Calculated properties

formula, space group, case, theory, remark, result
BiB3O6, Pca21, "N on O's site, site 4a at 0.02 0.87 0.73", r2SCAN with HSE06 band edges, -, ε(+/0) − Ev 0.78 eV; Ec − ε(+/0) 4.59 eV; ε(0/-) − Ev 2.01 eV; Ec − ε(0/-) 3.36 eV
lithium orthogermanate (Li₄GeO₄), Cmcm, "europium incorporated on the lithium sublattice, on the 8g position, fractional coordinates 0.15, 0.27, 0.25", r2SCAN with HSE06 band edges, -, ε(2+/+) − Ev 2.34 eV; Ec − ε(2+/+) 3.85 eV; ε(+/-) − Ev 4.84 eV; Ec − ε(+/-) 1.35 eV
yttrium fluoride (YF₃), P6₃/m, copper interstitial defect, r2SCAN with HSE06 band edges, further charges may be stable, ε(0/-) − Ev 8.53 eV; Ec − ε(0/-) 1.90 eV
Sr₂ScGaS₅, Cmc2₁, "lanthanum incorporated on the strontium sublattice, 4a site at (0, 0.13, 0.36)", r2SCAN with HSE06 band edges, further charges may be stable, ε(+/0) − Ev 2.80 eV; Ec − ε(+/0) 0.13 eV
C-type scandium oxide, -, zirconium–vacancy defect pair (Zr_Sc–V_Sc), PBE0, the host may rearrange around Zr_Sc–v_Sc(+2); the host may rearrange around Zr_Sc–v_Sc(+1), ε(2+/+) − Ev 1.06 eV
Mg₂HgZnSe₄, I4̄2m, aluminum incorporated on the magnesium sublattice, r2SCAN+rVV10 with HSE06 band edges, -, ε(+/0) − Ev 2.11 eV; Ec − ε(+/0) 0.02 eV
ZnAlPSe, R3m, selenium-on-phosphorus antisite, r2SCAN with HSE06 band edges, -, ε(+/0) − Ev 2.86 eV; Ec − ε(+/0) 0.06 eV; ε(0/-) − Ev 2.89 eV; Ec − ε(0/-) 0.02 eV
BiPS4, Ibca, interstitial S, HSE, -, ε(2+/0) − Ev 1.27 eV; Ec − ε(2+/0) 1.02 eV; ε(0/2-) − Ev 2.21 eV; Ec − ε(0/2-) 0.08 eV
silicon oxide phosphate (Si₅O(PO₄)₆), R3̄, hydrogen interstitial defect, HSE, -, ε(+/-) − Ev 4.38 eV; Ec − ε(+/-) 3.46 eV
BiZn2VO6, P-1, interstitial H, r2SCAN with HSE06 band edges, -, ε(+/0) − Ev 3.09 eV; Ec − ε(+/0) 0.96 eV
Ag₂B₂SeS₃, C2, "sulfur vacancy, Wyckoff position 4c at (0.26, 0.22, 0.35)", r2SCAN with HSE06 band edges, -, ε(2+/0) − Ev 0.83 eV; Ec − ε(2+/0) 1.91 eV; ε(0/-) − Ev 2.01 eV; Ec − ε(0/-) 0.73 eV; ε(-/2-) − Ev 2.30 eV; Ec − ε(-/2-) 0.44 eV
2H-tungsten diselenide, -, tantalum–vacancy defect pair (Ta_W–V_W), r²SCAN, at or just beyond a band edge in HSE06, ε(+/0) − Ev -0.22 eV
Sr₃(BO₃)P, P6₃/mmc, "lithium incorporated on the strontium sublattice, 4f site at (1/3, 2/3, 0.6)", r2SCAN with HSE06 band edges, further charges may be stable, ε(0/-) − Ev 0.78 eV; Ec − ε(0/-) 2.13 eV
YP5O14, C2/c, "Y vacancy, site 4e at 0 0.47 0.25", r2SCAN with HSE06 band edges, -, ε(2+/+) − Ev 0.94 eV; Ec − ε(2+/+) 6.55 eV; ε(+/0) − Ev 1.33 eV; Ec − ε(+/0) 6.16 eV; ε(2-/3-) − Ev 4.26 eV; Ec − ε(2-/3-) 3.24 eV
CaAlO(BO₃), Ccc2, boron-on-aluminum antisite, r2SCAN with HSE06 band edges, -, ε(+/0) − Ev 1.40 eV; Ec − ε(+/0) 5.18 eV
monocalcium aluminate (CaAl₂O₄), P2₁/m, "calcium-on-aluminum antisite, 2e site (0.35, 0.25, 0.87)", HSE, further charges may be stable, ε(0/-) − Ev 0.79 eV; Ec − ε(0/-) 6.09 eV
Ga7AlO12, P-1, "N on O's site, site 2i at 0.29 0.06 0.28", HSE, -, ε(+/0) − Ev 1.10 eV; Ec − ε(+/0) 3.28 eV; ε(0/-) − Ev 1.73 eV; Ec − ε(0/-) 2.65 eV
wurtzite gallium nitride, -, manganese–vacancy defect pair (Mn_Ga–V_N), HSE, -, ε(0/-) − Ev 3.08 eV; Ec − ε(0/-) 0.12 eV
As₂SeS₂, P2₁/c, "fluorine incorporated on the sulfur sublattice, 4e site (0.37, 0.63, 0.38)", HSE, further charges may be stable, ε(+/-) − Ev 1.21 eV; Ec − ε(+/-) 0.58 eV
AgCuGa₂Te₂Se₂, C2, copper vacancy, r2SCAN+rVV10 with HSE06 band edges, -, ε(0/-) − Ev 0.04 eV; Ec − ε(0/-) 1.15 eV
NaCdAs, Pnma, As vacancy, r2SCAN with HSE06 band edges, -, ε(+/0) − Ev 0.23 eV; Ec − ε(+/0) 0.00 eV
K₃B₆O₁₀Br, R3m, selenium incorporated on the bromine sublattice, r2SCAN with HSE06 band edges, -, ε(+/0) − Ev 0.75 eV; Ec − ε(+/0) 5.91 eV; ε(0/-) − Ev 3.35 eV; Ec − ε(0/-) 3.30 eV
tetragonal SrTiO3, I4/mcm, Nb on Ti's site next to a vacancy of Ti, r²SCAN, "sensitive to the host's soft mode; the perfect host can distort, which the reference lacks; the host may rearrange around Nb_Ti–v_Ti(+1); Nb_Ti–v_Ti can rearrange into a lower defect", ε(+/3-) − Ev 0.47 eV
strontium metasilicate (SrSiO₃), Pm3̄m, lithium incorporated on the strontium sublattice, DD-RSH-CAM, further charges may be stable, ε(+/-) − Ev 1.20 eV; Ec − ε(+/-) 4.93 eV
alpha-alumina, R3̄c, gallium–oxygen defect pair (Ga_Al–Oᵢ), HSE, some electrons of Ga_Al–O_i(-4) may be the host's own; Ga_Al–O_i(-4) may not be converged, ε(2-/4-) − Ev 7.58 eV; Ec − ε(2-/4-) 0.53 eV
Mg3SeS2, Immm, interstitial Se, DD-RSH-CAM, further charges may be stable, ε(2+/0) − Ev 0.71 eV; Ec − ε(2+/0) 3.07 eV
kyawthuite (bismuth antimonate), -, "oxygen vacancy, Wyck. 8f, x/a = 0.1, y/b = 0.09, z/c = 0.96", HSE, further charges may be stable, ε(2+/0) − Ev 2.46 eV; Ec − ε(2+/0) 1.84 eV; ε(0/2-) − Ev 3.72 eV; Ec − ε(0/2-) 0.57 eV
wurtzite AlAs, P63mc, interstitial H, HSE, -, ε(+/-) − Ev 0.95 eV; Ec − ε(+/-) 1.45 eV
CuBSeS, Cc, fluorine incorporated on the selenium sublattice, HSE, -, ε(+/0) − Ev 1.36 eV; Ec − ε(+/0) 1.02 eV; ε(0/-) − Ev 1.67 eV; Ec − ε(0/-) 0.70 eV
Ca5Si2N6, C2/m, interstitial Ca, HSE, further charges may be stable, ε(2+/+) − Ev 3.07 eV; Ec − ε(2+/+) 0.65 eV
Dy2O3, Ia-3, O vacancy, r2SCAN with HSE06 band edges, 4f levels left out, ε(2+/+) − Ev 2.97 eV; Ec − ε(2+/+) 2.51 eV; ε(+/0) − Ev 4.16 eV; Ec − ε(+/0) 1.33 eV; ε(0/-) − Ev 5.28 eV; Ec − ε(0/-) 0.21 eV
CuAsO₄, C2/m, copper vacancy, HSE, -, ε(2+/0) − Ev 0.89 eV; Ec − ε(2+/0) 1.26 eV; ε(0/-) − Ev 2.02 eV; Ec − ε(0/-) 0.12 eV